Computed values

According to TPSS, Zr3ScIn2Al2 (#107) (remark: doubtful: it includes the strain energy of another functional's geometry) has an energy of mixing from Zr2InAl and Sc2InAl in the P4/mmm structure of 9.406 meV/atom.